| Compound | Symmetry | Case | Theory | Remark | Principal ⁷⁵As hyperfine value (smallest in size) [MHz] | Principal ⁷⁵As hyperfine value (middle in size) [MHz] | Principal ⁷⁵As hyperfine value (largest in size) [MHz] |
|---|---|---|---|---|---|---|---|
| zinc-blende GaAs | F-43m | Si on As's site next to a vacancy of Ga, charge -1, spin 1/2, about Cs symmetry, nucleus: As with 3 Ga at 2.42 to 2.46 Å, 3.74 Å from the atom with the most spin, mean of 2 alike | HSE06 | this charge is never the stable one; the isotropic part lacks core polarization; in a test radical the isotropic part was over 25% off the all-electron value | 94.0 | 96.0 | 126 |